| crystal | space group | functional | result |
|---|---|---|---|
| La2AgAl7 | P-4m2 | PET-MAD-S 1.6 (machine-learned potential) | Hill-averaged shear modulus GH 41.35 GPa; polycrystalline Young's modulus (Hill) 105.7 GPa; elastic tensor component C11 134.4 GPa; elastic tensor component C12 39.54 GPa; elastic tensor component C13 60.79 GPa; elastic tensor component C33 125.3 GPa |
| MgMoCu₂ | P4/mmm | PET-OMat-S (machine-learned potential) | Hill-averaged shear modulus GH 47.42 GPa; polycrystalline Young's modulus (Hill) 125.2 GPa; elastic tensor component C11 176.2 GPa; elastic tensor component C12 75.76 GPa; elastic tensor component C13 105.5 GPa; elastic tensor component C33 127.0 GPa |
| Sr₂TlInBrCl₅ | P1 | PBEsol | Hill-averaged shear modulus GH 5.79 GPa; polycrystalline Young's modulus (Hill) 15.81 GPa; highest Gamma-point phonon wavenumber of the calculated cell 223.0 cm^-1; mixing energy relative to Sr₂TlInBr₆ and Sr₂TlInCl₆ in the R3 structure 0.621 meV per atom; Poisson's ratio from the Hill-averaged bulk and shear moduli 0.366; polycrystalline longitudinal sound velocity 2.710 km/s |
| GaAlBiSb | Cc | PET-MAD-S 1.6 (machine-learned potential) | Hill-averaged shear modulus GH 25.91 GPa; polycrystalline Young's modulus (Hill) 65.56 GPa; highest Gamma-point phonon wavenumber of the calculated cell 307.4 cm^-1; mixing energy relative to GaAlBi₂ and GaAlSb₂ in the I4̄2d structure 4.200 meV per atom; Poisson's ratio from the Hill-averaged bulk and shear moduli 0.265; polycrystalline longitudinal sound velocity 3.744 km/s |
| ordered P₂Se₀.₇₅S₀.₂₅ | Cm | rVV10 | Hill-averaged shear modulus GH 23.15 GPa; polycrystalline Young's modulus (Hill) 54.59 GPa; highest Gamma-point phonon wavenumber of the calculated cell 442.4 cm^-1; mixing energy relative to P₂Se and P₂S in the P21/m structure -0.072 meV per atom; Poisson's ratio from the Hill-averaged bulk and shear moduli 0.179 |
| ordered Sr₀.₇₅Ba₀.₂₅S | Cmmm | MACE-MPA-0 (machine-learned potential) | Hill-averaged shear modulus GH 30.02 GPa; polycrystalline Young's modulus (Hill) 73.81 GPa; Poisson's ratio from the Hill-averaged bulk and shear moduli 0.230; polycrystalline longitudinal sound velocity 4.788 km/s; polycrystalline transverse sound velocity 2.837 km/s; elastic-constant Debye temperature TD 303.1 K |
| TiCu₂ | P6/mmm | EAM (force field) | Hill-averaged shear modulus GH 43.30 GPa; polycrystalline Young's modulus (Hill) 114.0 GPa; elastic tensor component C11 190.5 GPa; elastic tensor component C12 78.84 GPa; elastic tensor component C13 47.98 GPa; elastic tensor component C33 200.4 GPa |
| MoAu3 | P63/mmc | PET-OMat-S (machine-learned potential) | Hill-averaged shear modulus GH 36.60 GPa; polycrystalline Young's modulus (Hill) 101.7 GPa; elastic tensor component C11 177.5 GPa; elastic tensor component C12 137.2 GPa; elastic tensor component C13 125.2 GPa; elastic tensor component C33 273.4 GPa |
| NiCo₂Ge₂ | P3m1 | PET-OMat-S (machine-learned potential) | Hill-averaged shear modulus GH 60.02 GPa; polycrystalline Young's modulus (Hill) 160.7 GPa; elastic tensor component C11 260.1 GPa; elastic tensor component C12 155.2 GPa; elastic tensor component C13 88.53 GPa; elastic tensor component C33 314.0 GPa |
| Zr₄TiV₃As₄ | C2/m | PET-MAD-S 1.6 (machine-learned potential) | Hill-averaged shear modulus GH 65.72 GPa; polycrystalline Young's modulus (Hill) 168.2 GPa; highest Gamma-point phonon wavenumber of the calculated cell 313.6 cm^-1; mixing energy relative to ZrTiAs and ZrVAs in the I4/mmm structure -6.558 meV per atom; Poisson's ratio from the Hill-averaged bulk and shear moduli 0.280; polycrystalline longitudinal sound velocity 5.521 km/s |
| InAlTe₃ | Cmc2₁ | BEEF-vdW | Hill-averaged shear modulus GH 7.57 GPa; polycrystalline Young's modulus (Hill) 19.20 GPa; Poisson's ratio from the Hill-averaged bulk and shear moduli 0.269 |
| Mg2LiTlSe4 | Cm | MACE-MPA-0 (machine-learned potential) | Hill-averaged shear modulus GH 14.23 GPa; polycrystalline Young's modulus (Hill) 37.25 GPa; Poisson's ratio from the Hill-averaged bulk and shear moduli 0.308; polycrystalline longitudinal sound velocity 3.465 km/s; polycrystalline transverse sound velocity 1.824 km/s; elastic-constant Debye temperature TD 200.1 K |